With DFT (PBEsol), we obtain for the (110) surface of Co2ZnSn (P4/mmm) (4.3 Å film) a mean nearest-neighbour distance of 2.490 Å, a z_max − z_min of the slab's atomic positions of 3.497 Å and a shortest interatomic distance of 2.427 Å.
Calculations on As substituting for Ge (10-fold site) in Ta5Ge3 (I4/mcm) (16.7% As) with DFT (r2SCAN) yield a cell length a of 6.626 Å, a cell length c of 12.03 Å, a ⟨dNN⟩ (dopant site, 10-fold coordination) of 2.799 Å and a relative change in volume per atom of -0.145 %.
Calculations on SiGe5 (I-4m2, no. 119) with DFT (r2SCAN) yield a volume per atom of 22 A^3/atom.
With PBE+D3, we obtain for the (10-10) face of 2H-zinc sulfide (slab thickness = 13.1 Å) an EA of 3.6 eV. In experiments on ZnS (phase not stated), the electron affinity is 3.8 eV.
Calculations on a freestanding sheet of PtTe (R-3m, no. 166) (3-layer) with DFT (LDA) yield a vacuum work function of 4.8 eV.
Calculations on VGaLiS4 (Imma, no. 74) with DFT (PBEsol) yield a DOS near EF (about ±0.4 eV) of 0.459 states/eV per atom, a degree of spin polarisation around EF of 67.56 % and a largest local spin magnetic moment μ_spin of 0.946 μ_B.
Calculations on Sn4PdNiAg10 (Fmm2, no. 42) with DFT (PBEsol) yield a mean Pd–neighbor distance (12 nearest neighbors) of 2.914 Å.
With DFT (PBEsol), we obtain for the neutral In vacancy in Al2GaInN4 (Pm, no. 6) (32 atoms/cell) a mean outward NN displacement Δr around the defect of 0.044 Å and a maximum host-atom displacement Δr_max of 0.156 Å.